First-principles data

wurtzite AlN in P63mc, #186, C in an interstitial position, charge +1, spin 1/2, about Cs symmetry, nucleus: Al with 4 N at 1.86 to 1.90 Å, 4.46 Å from the atom with the most spin, mean of 2 alike | PBEsol on HSE06 geometries (remark: the sign means little, as η is near 1) | ²⁷Al quadrupolar coupling constant -2.45 MHz
alpha-Al2O3 in R-3c, #167, defect pair of an O vacancy and C replacing O, charge -1, spin 1/2, about C1 symmetry, nucleus: Al with 5 O at 1.89 to 2.08 Å and 1 C at 1.91 Å, 5.68 Å from the atom with the most spin | DD-PBE0 on HSE06 geometries | ²⁷Al quadrupolar coupling constant -12.5 MHz | Voronoi spin population of the atom 0.036 electrons